Computed values

## ScAlO3 (scandium aluminate) (I4/mcm)
DFT (PBEsol) results
remark: doubtful
hole mass (harmonic mean over directions): 1.084 m_e

## SnTeSe (Cm)
DFT (PBE) results
density of states within about 0.4 eV of the Fermi level: 0.392 states/eV per atom